clean (110) surface of tungsten in comparison with amorphous SiO2 bearing 4.1 OH per square nanometer, initial uptake of bis(cyclopentadienyl)dimethylhafnium after the inhibitor aniline (100 Pa; a full layer wherever it stays), precursor partial pressure 10 Pa by transition-state theory on rev-vdW-DF2//r2SCAN+rVV10 (no better than guessing on published processes) (remark: this method missed its lab check on sticking probabilities; first steps on ideal surfaces, not a film's selectivity; one patch of a glass that a learned potential made; the slab has a lower form; this approach missed its lab check on selectivity; uptake on W(110) is rough) => decadic logarithm of the uptake rate ratio r(W(110))/r(SiO2) at 150 °C -7.0, decadic logarithm of the uptake rate ratio r(W(110))/r(SiO2) at 250 °C -7.1, decadic logarithm of the uptake rate ratio r(W(110))/r(SiO2) at 350 °C -6.8